{"compound": "scacchite (MnCl₂)", "space_group": "R3̄m", "method": "r²SCAN+U+rVV10", "smallest cell that fits ZnO(0001) within 2% [Å²]": 90, "strain at the best simple match to ZnO(0001) [%]": 6.1}